Computed values

| compound | symmetry | method | formation energy per atom [eV atom⁻¹] | experimental value |
|---|---|---|---|---|
| monoclinic tetrahydroxydiboron | P21/c | LDA | -1.6 | H4B2O4 (phase not stated): formation enthalpy = -1410 kJ/mol (single crystal, 298.15 K, solution reaction calorimetry) |